Calculated properties

[r2SCAN+rVV10] Zn at the coincidence interface of Ru(0001) with two sheets of graphene, one solute atom per 0.82 nm², matched at 13:16 surface cells, rotated by 13.9°, graphene strained by -1% and -1% (remark: the same calculation in r2SCAN missed its lab check; an idealized interface, with no sites tried inside the graphene): Rice-Wang strengthening potency per solute atom for solute remaining on graphene after fracture (negative for an embrittler) = 2.19 eV, ΔW_sep (per unit area, solute on graphene fracture surface) = 0.43 J/m^2
[r2SCAN meta-GGA] Zr at the hcp Ru Σ13 (314̄0)[0001] symmetric tilt boundary, 1 solute atom per 0.83 nm² (remark: only its sign was checked against measurements; the host has moments that may be an artifact): Rice-Wang change in work of separation per solute atom, solute left in its as-cleaved position (negative if embrittling) = 0.13 eV, solute-induced change in work of separation, without solute migration to a more stable surface site = 0.03 J/m^2
[r2SCAN meta-GGA] Ru-site Co at the commensurate RuAl(110)/TiN(111) heterointerface, N-terminated on the TiN side, A = 1.64 nm² per solute, coincidence lattice of 13:21 surface meshes, azimuthal rotation 11.3°, TiN strained by 1.7% and -1.2% (remark: this method missed its lab check; an idealized interface, with no sites tried inside the TiN; may not be fully relaxed; the host has moments that may be an artifact): Rice-Wang embrittlement energy per solute atom, signed negative for embrittlers and positive for cohesion enhancers, solute ending up on the TiN fracture surface = 0.24 eV, ΔW_sep/A, solute on the TiN fracture surface = 0.02 J/m^2
[rev-vdW-DF2] interfacial Mo in the Rh(111)/two-layer graphene coincidence supercell, 1 solute per 0.81 nm², 13:16 surface-cell coincidence, twist 13.9°, graphene strain -1.6% and -1.6% (remark: the same calculation in r2SCAN missed its lab check; an idealized interface, with no sites tried inside the graphene): Rice-Wang strengthening potency per solute atom for solute remaining on graphene after fracture (negative for an embrittler) = 7.75 eV
[RPBE] B substituting for Si at the metastable form of the coincidence interface of C54 TiSi2(001) with N-terminated TiN(111), 1 solute atom/1.38 nm², supercell matching 7:19 surface cells, rotation θ = 4.2°, ε(TiN) = -3.1%, -3.6%, with a < b < c (remark: the same calculation in r2SCAN missed its lab check; an idealized interface, with no sites tried inside the TiN; the clean interface may be only metastable; the fracture surfaces are metastable; may depend strongly on the coverage; the conductor would break within itself first): Rice-Wang embrittlement energy per solute atom, signed negative for embrittlers and positive for cohesion enhancers, solute ending up on the TiSi₂ fracture surface = -0.48 eV
[RPBE+D4] interstitial N at the coincidence interface of C54 TiSi2(001) with two sheets of graphene, 1 solute per 0.59 nm² of interface area, 1:4 surface unit-cell matching, 0.1° relative rotation, graphene strains -2.8% and -3.4%, a ≤ b ≤ c axis order (remark: the same calculation in r2SCAN missed its lab check; an idealized interface, with no sites tried inside the graphene; may depend strongly on the coverage; the fracture surfaces are metastable): Rice-Wang embrittlement energy per solute atom, signed negative for embrittlers and positive for cohesion enhancers, solute ending up on the TiSi₂ fracture surface = -0.73 eV
[RPBE] Si substituting for Cu at the metastable form of the coincidence interface of Al-terminated θ-CuAl2(001) with N-terminated WC-type TaN(0001), one solute atom per 1.08 nm², matched at 3:15 surface cells, rotated by 15°, TaN strained by 0.1% and -3.7% (remark: the same calculation in r2SCAN missed its lab check; an idealized interface, with no sites tried inside the TaN; the clean interface may be only metastable; a lower structure may exist; the fracture surfaces are metastable; a lower, rearranged form isn't counted; may depend strongly on the coverage; the conductor would break within itself first): Rice-Wang embrittlement energy per solute atom, signed negative for embrittlers and positive for cohesion enhancers, solute ending up on the CuAl₂ fracture surface = 0.54 eV
[DFT (PBEsol)] Cl-on-Mo substitution at the tetragonal-MoSi₂(110)/TiN(001) coincidence interface, A = 1.06 nm² per solute, coincidence lattice of 6:12 surface meshes, azimuthal rotation 1.7°, TiN strained by 2.7% and -3.8% (remark: the same calculation in r2SCAN missed its lab check; an idealized interface, with no sites tried inside the TiN; a lower, rearranged form on a fracture surface isn't counted): Rice-Wang embrittlement energy per solute atom, signed negative for embrittlers and positive for cohesion enhancers, solute ending up on the MoSi₂ fracture surface = -1.87 eV
[RPBE] Ti at the coincidence interface of Mo(110) with Ti(0001), one solute atom per 1.05 nm², with Ti strained 1.4% and -0.6% to fit a 15:14 surface-cell match at 0.4° rotation (remark: the same calculation in r2SCAN missed its lab check; an idealized interface, with no sites tried inside the Ti; the partner has distorted; a lower, rearranged form isn't counted; the host has moments that may be an artifact): solute-induced change in the work of separation per solute atom in the Rice-Wang model, solute on the Ti side after fracture (negative = embrittling) = 1.36 eV
[RPBE] Li at the Σ5 (310)[001] symmetric tilt grain boundary in fcc Cu, one solute atom per 0.81 nm² (remark: only its sign in r2SCAN was checked against measurements): Rice-Wang change in work of separation per solute atom, solute left in its as-cleaved position (negative if embrittling) = -0.04 eV
[r2SCAN meta-GGA] B at the Cu/rock-salt TaN coincidence interface (Cu(111) ∥ TaN(111), Ta-terminated), A = 0.72 nm² per solute, coincidence lattice of 13:9 surface meshes, azimuthal rotation 13.9°, TaN strained by -2.3% and -2.3% (remark: this method missed its lab check; an idealized interface, with no sites tried inside the TaN; the partner has distorted; the conductor would break within itself first): solute-induced change in the work of separation per solute atom in the Rice-Wang model, solute on the Cu side after fracture (negative = embrittling) = 1.47 eV, ΔW_sep (solute on the Cu fracture surface) = 0.33 J/m^2
[r2SCAN meta-GGA] Ag at the coincidence interface of Rh(111) with Ta-terminated WC-type TaN(0001), one solute atom per 1.00 nm², matched at 16:13 surface cells, rotated by 13.9°, TaN strained by 1.5% and 1.5% (remark: this method missed its lab check; an idealized interface, with no sites tried inside the TaN; the host has moments that may be an artifact; the conductor would break within itself first): Rice-Wang embrittlement energy per solute atom, signed negative for embrittlers and positive for cohesion enhancers, solute ending up on the TaN fracture surface = -1.14 eV, ΔW_sep/A, solute on the TaN fracture surface = -0.18 J/m^2
[r2SCAN meta-GGA] Cu(111)/bcc Ta(110) CSL heterointerface containing Be, one solute atom per 0.78 nm², with Ta strained 3.1% and -2.7% to fit a 14:10 surface-cell match at 10.2° rotation (remark: this method missed its lab check; an idealized interface, with no sites tried inside the Ta; the conductor would break within itself first): solute-induced change in the work of separation per solute atom in the Rice-Wang model, solute on the Ta side after fracture (negative = embrittling) = 0.87 eV, ΔW_sep (solute on the Ta fracture surface) = 0.18 J/m^2
[RPBE] B at the coincidence interface of Ir(111) with N-terminated wurtzite AlN(000-1), one solute atom per 0.77 nm², matched at 4:3 surface cells, rotated by 30°, AlN strained by 1% and 1% (remark: the same calculation in r2SCAN missed its lab check; an idealized interface, with no sites tried inside the AlN; the fracture surfaces are metastable): solute-induced change in the work of separation per solute atom in the Rice-Wang model, solute on the Ir side after fracture (negative = embrittling) = -0.65 eV
[DFT (PBEsol)] Ru substituting for Si at the coincidence interface of C54 TiSi2(001) with Ru(0001), 0.79 nm² of interface per impurity atom, 1:3 surface cell coincidence, in-plane misorientation 29.9°, Ru slab strained by 2% and 1.4%, a axis shortest and c axis longest (remark: the same calculation in r2SCAN missed its lab check; an idealized interface, with no sites tried inside the Ru; the conductor would break within itself first): Rice-Wang embrittlement energy per solute atom, signed negative for embrittlers and positive for cohesion enhancers, solute ending up on the TiSi₂ fracture surface = -0.94 eV
[r2SCAN meta-GGA] Ga at the Cu/TiN coincidence phase boundary with (111) planes facing each other and Ti-terminated TiN, A = 0.66 nm² per solute, coincidence lattice of 4:3 surface meshes, azimuthal rotation 30°, TiN strained by -2.4% and -2.4% (remark: this method missed its lab check; an idealized interface, with no sites tried inside the TiN; the conductor would break within itself first): solute-induced change in the work of separation per solute atom in the Rice-Wang model, solute on the Cu side after fracture (negative = embrittling) = -0.17 eV, ΔW_sep (solute on the Cu fracture surface) = -0.04 J/m^2